Calculated properties

[r2SCAN on r2SCAN+rVV10 geometries] clean Rh(111), intact adsorbed BMe3, coverage 1.01 per nm²: work function after adsorption = 4.33 eV
[HSE06] β-Si₃N₄, Bᵢ (remark: a lower state may be missing; the guest may have taken a host atom's site; this method missed its lab check on levels): E_rel (h⁺ capture at q = 0) = 0.92 eV, mean phonon energy ħω for hole capture at q = 0 = 69 meV, lower-bound Huang-Rhys factor for capture of a hole by the defect with charge 0 = 13.4, ΔEb (classical, nonradiative hole capture, q = 0) = 1.79 eV, luminescence peak if a centre of charge 0 captures a hole radiatively = 2.56 eV, full width at half maximum of the emission band at 300 K for hole capture at charge 0 = 0.63 eV
[r2SCAN+rVV10] clean (101̄0)-oriented slab of wurtzite ZnO, etch step *OH + *OH → *O + H2O(g) (H2O forming from OH and a neighbouring OH; once the site has reacted with 2 HCl), 1.34 nm² cell (remark: not checked against measurements; other bonds change too; the initial surface may have a lower form): energy change of the step to separated products, at the best site found = 1.99 eV
[ωB97M-V/SMD//B3LYP-D4 with no outer waters] [MoO₃(C₆H₄O₂)]²⁻(aq), distorted trigonal bipyramidal, singlet, ligand bound by 2 phenolic O; ligand, in any protonation state: catecholate: HOMO energy = -7.387 eV, LUMO energy level (E_LUMO, potentially a diffuse state) = 1.021 eV, solvation free energy (continuum model) = -808.6 kJ/mol, molecular dipole moment referenced to the center of mass = 10.47 D
[r2SCAN + SOC] CsCl-type AgMg, r2SCAN structure: resistivity–mean free path product, constant-λ approximation = 9.27 ×10⁻¹⁶ Ω m²
[scalar-relativistic r2SCAN] isolated Ne⁰–Ga⁰ atom pair, lowest electronic state found: highest occupied one-electron energy level at an internuclear separation of 1 Å = -2.95 eV, highest occupied one-electron energy level at an internuclear separation of 1.1 Å = -2.87 eV, highest occupied one-electron energy level at an internuclear separation of 1.2 Å = -2.83 eV, highest occupied one-electron energy level at an internuclear separation of 1.3 Å = -2.82 eV, highest occupied one-electron energy level at an internuclear separation of 1.4 Å = -2.83 eV, highest occupied one-electron energy level at an internuclear separation of 1.5 Å = -2.84 eV
[harmonic transition-state theory on optB88-vdW//rev-vdW-DF2] the reaction MoO(NH2)Cl* → MoOCl* + NH2* on Mo/N-terminated β-Mo2N(001) (remark: the same calculation in rev-vdW-DF2 missed its lab check on barriers): log10 kf(200 °C) in s⁻¹ = 6.7, log10 kf(300 °C) in s⁻¹ = 7.8, log10 kf(400 °C) in s⁻¹ = 8.6, lg(k_rev/s⁻¹) at 300 °C, site-normalised, unit coverages = 8.0
[LAK with a full core hole on r2SCAN geometries] amorphous InGaZnO4, O atom (neighbours Zn at 1.87 Å (which has 4 O), In at 2.07 Å (6 O), In at 2.18 Å (5 O), In at 2.60 Å (6 O)), defect-free, quenched sample 2, 1 eV broadening, energy scale calibrated to ZnO's measured peak (remark: not checked against measurements; a learned potential made the glass): absolute height of the 1st of 3 peaks in the oxygen K-edge absorption spectrum = 1.07 Mb, maximum cross-section σ_max of O K-edge absorption peak 2 of 3 = 0.64 Mb, oxygen K-edge X-ray absorption cross section at peak 3 of 3 = 0.71 Mb
[LAK on r2SCAN geometries] a-In–Ga–Zn–O with cation ratio In:Ga:Zn = 1:1:4, O atom (bonded to 2 In, 1 Ga and 1 Zn; 2.88 Å from the defect) at interstitial H (charge -1; as H on metal; nearest metals Zn at 1.7 Å, In at 1.9 Å, Zn at 2.5 Å, In at 2.9 Å and Zn at 3.2 Å) (remark: such values missed their lab check; a learned potential made the glass; usually not the lowest form at this charge): C_Q (e²qQ/h) of ¹⁷O = -2.49 MHz
[DD-r2SCAN] monoclinic HfO2 in P21/c, Ta on Hf's site, net spin 0 μB at charge +1 and 1 μB at charge 0: ΔQ (+1/0) = 1.39 amu^½ Å, largest single-atom relaxation between charge states +1 and 0 = 0.10 Å
[ωB97M-V//r2SCAN+rVV10 with a CCSD(T) cluster correction] amorphous SiO₂ with an OH coverage of 4.1 nm⁻², etch step (*O)3Si(OH) + HF(g) → (*O)2SiF(OH) + *OH (HF breaking the Si-O back bond, with a neighbouring group of the surface as the proton's relay), at a site where one Si atom starts bonded to O at 1.60, O at 1.63, O at 1.64, O at 1.64 Å, 1.45 nm² cell (remark: not checked against measurements; one patch of a glass that a learned potential made; one site of one small amorphous model; the surface is metastable, as it has a lower form): E_ads of the reactant prior to reaction (more negative = stronger binding) = -0.57 eV
[B3LYP-D4/C-PCM] first intermediate of Si-N bond cleavage by H₃PO₄ in the silicon nitride cluster model Si(NHSiH₃)(NH₂)₂-NHSiH₃ in water, 3 further explicit waters, etchant at 1 mol/L, associative path; at this point: adduct: interatomic distance r(Si-N) for the bond to the departing group = 1.756 Å, Si–O distance to the incoming group = 1.805 Å, angle between the newly formed bond and the leaving-group bond = 90 deg
[r2SCAN on HSE06 geometries] w-AlN, Nᵢ, charge -2, spin 1/2, about Cs symmetry, nucleus: N with 4 Al at 1.82 to 1.97 Å, 2.46 Å from the atom with the most spin (remark: this charge is never the stable one; in a test radical the isotropic part was over 25% off the all-electron value): ¹⁴N Fermi contact hyperfine constant = 18.6 MHz, nitrogen-14 anisotropic hyperfine parameter (A∥ − a)/2 = 3.17 MHz
[scalar-relativistic Hartree-Fock] isolated S⁰–Ti⁰ atom pair, lowest electronic state found, spin-unrestricted (remark: unlike r2SCAN's): Nα − Nβ at R = 1.4 Å = 0.00
[B2GP-PLYP-D3(BJ)//ωB97X-D3(BJ)] the gas-phase dissociative electron attachment e⁻ + TaHF2 → TaF2 + H⁻ (remark: not checked against measurements; a ground state's spin is unsure): reaction threshold energy from thermochemistry at 0 K = 2.60 eV
[rev-vdW-DF2//r2SCAN+rVV10] amorphous Al2O3 with 7.2 OH per nm², full inhibitor layer of (3-aminopropyl)triethoxysilane (bound by APTES + OH* → SiC9H22NO3* + H2O), 1.11 nm² cell, 2.7 molecules per nm² (remark: r2SCAN+rVV10 missed its lab check on layers' densities and losses; another form of the layer is likelier; one patch of a glass that a learned potential made; some protons have moved; the full layer is unfavourable at 200 °C and 100 Pa; the slab has a lower form): average ΔE of reaction per molecule = -0.42 eV, energy change on re-adsorption of the most loosely bound inhibitor molecule = -0.15 eV